Computed values

Formula; Space group; Case; Functional; Remark; Result
Au2InLu2; P4/mbm; r2SCAN structure; PBEsol + Boltzmann transport with a constant mean free path; "the same calculation in r2SCAN missed its lab check; so anisotropic that a polycrystal's value can lie far from the mean"; "ordinary Hall coefficient for B ∥ a and ωcτ ≪ 1 at 295 K (RH < 0 for electrons) 2.71 ×10⁻¹⁰ m³/C; low-field ordinary RH (295 K, H ∥ c) -1.79 ×10⁻¹⁰ m³/C; ordinary ⟨RH⟩ (295 K, B → 0, orientation average) 1.21 ×10⁻¹⁰ m³/C"
hcp Cd; P63/mmc; -; PBEsol + Boltzmann transport with electron-phonon scattering; the same calculation in r2SCAN missed its lab check on Hall coefficients for a constant mean free path; "ordinary Hall coefficient for B ∥ a and ωcτ ≪ 1 at 295 K (RH < 0 for electrons) 0.548 ×10⁻¹⁰ m³/C; low-field ordinary RH (295 K, H ∥ c) 1.88 ×10⁻¹⁰ m³/C; ordinary ⟨RH⟩ (295 K, B → 0, orientation average) 0.991 ×10⁻¹⁰ m³/C; 295 K Hall mobility calculated from directional means (phonon scattering only) 13 cm² V⁻¹ s⁻¹"
Ni2Ge; Pnma; r2SCAN structure, axes b < a < c; LAK + Boltzmann transport with a constant mean free path; "the same calculation in r2SCAN missed its lab check; the mean Hall coefficient's sign depends on the scattering that is assumed"; "ordinary Hall coefficient for B ∥ a and ωcτ ≪ 1 at 295 K (RH < 0 for electrons) -0.359 ×10⁻¹⁰ m³/C; initial slope dρ_H/dB of the ordinary Hall resistivity for B ∥ b at 295 K (negative if electron-like) -2.03 ×10⁻¹⁰ m³/C; low-field ordinary RH (295 K, H ∥ c) -0.045 ×10⁻¹⁰ m³/C; ordinary ⟨RH⟩ (295 K, B → 0, orientation average) -0.810 ×10⁻¹⁰ m³/C"
I (iodine); Immm; r2SCAN structure, axes a < b < c; PBEsol + Boltzmann transport with a constant relaxation time; "the same calculation in r2SCAN missed its lab check on Hall coefficients for a constant mean free path; without dispersion, so weakly bound layers or chains may lie too far apart; the lattice has imaginary phonons at 295 K in one or more functionals; a component's sign depends on the scattering that is assumed; so anisotropic that a polycrystal's value can lie far from the mean; numerically unsure, as it hardly conducts in one direction"; "ordinary Hall coefficient for B ∥ a and ωcτ ≪ 1 at 295 K (RH < 0 for electrons) 4.54 ×10⁻¹⁰ m³/C; initial slope dρ_H/dB of the ordinary Hall resistivity for B ∥ b at 295 K (negative if electron-like) -0.452 ×10⁻¹⁰ m³/C; low-field ordinary RH (295 K, H ∥ c) 0.729 ×10⁻¹⁰ m³/C; ordinary ⟨RH⟩ (295 K, B → 0, orientation average) 1.61 ×10⁻¹⁰ m³/C"
CaCu5-type LaCu5; P6/mmm; r2SCAN structure; r2SCAN with spin–orbit coupling + Boltzmann transport with a constant relaxation time; "the same calculation in r2SCAN missed its lab check on Hall coefficients for a constant mean free path; a component's sign depends on the scattering that is assumed; so anisotropic that a polycrystal's value can lie far from the mean"; "ordinary Hall coefficient for B ∥ a and ωcτ ≪ 1 at 295 K (RH < 0 for electrons) 0.506 ×10⁻¹⁰ m³/C; low-field ordinary RH (295 K, H ∥ c) -10.5 ×10⁻¹⁰ m³/C; ordinary ⟨RH⟩ (295 K, B → 0, orientation average) -3.15 ×10⁻¹⁰ m³/C"
B6Nb5; Cmmm; r2SCAN structure, axes a < c < b; HSE06 + Boltzmann transport with a constant relaxation time; the same calculation in r2SCAN missed its lab check on Hall coefficients for a constant mean free path; "ordinary Hall coefficient for B ∥ a and ωcτ ≪ 1 at 295 K (RH < 0 for electrons) -6.49 ×10⁻¹⁰ m³/C; initial slope dρ_H/dB of the ordinary Hall resistivity for B ∥ b at 295 K (negative if electron-like) -2.75 ×10⁻¹⁰ m³/C; low-field ordinary RH (295 K, H ∥ c) -1.06 ×10⁻¹⁰ m³/C; ordinary ⟨RH⟩ (295 K, B → 0, orientation average) -3.44 ×10⁻¹⁰ m³/C"
GeLuNi; Pnma; r2SCAN structure, axes b < a < c; HSE06 + Boltzmann transport with a constant mean free path; "the same calculation in r2SCAN missed its lab check; so anisotropic that a polycrystal's value can lie far from the mean"; "ordinary Hall coefficient for B ∥ a and ωcτ ≪ 1 at 295 K (RH < 0 for electrons) 3.92 ×10⁻¹⁰ m³/C; initial slope dρ_H/dB of the ordinary Hall resistivity for B ∥ b at 295 K (negative if electron-like) 1.15 ×10⁻¹⁰ m³/C; low-field ordinary RH (295 K, H ∥ c) 2.40 ×10⁻¹⁰ m³/C; ordinary ⟨RH⟩ (295 K, B → 0, orientation average) 2.49 ×10⁻¹⁰ m³/C"
NiAs-type IrSn; -; r2SCAN structure; r2SCAN + Boltzmann transport with a constant relaxation time; "this method missed its lab check on Hall coefficients for a constant mean free path; a component's sign depends on the scattering that is assumed"; "ordinary Hall coefficient for B ∥ a and ωcτ ≪ 1 at 295 K (RH < 0 for electrons) -0.626 ×10⁻¹⁰ m³/C; low-field ordinary RH (295 K, H ∥ c) -0.630 ×10⁻¹⁰ m³/C; ordinary ⟨RH⟩ (295 K, B → 0, orientation average) -0.627 ×10⁻¹⁰ m³/C"